Simulation summary

At the optB88-vdW level, the (001) surface of Na3Ca2TaO6 (Fddd) (9.8 Å film) (remark: doubtful: it includes the strain energy of another functional's geometry) shows a surface energy of 1.25 J m-2. According to PET-OMat-S (machine-learned potential), B4CoFe11 (Pm) has a transverse sound velocity v_t of the polycrystalline aggregate of 3.687 km/s and a Debye temperature from elastic constants of 571.8 K.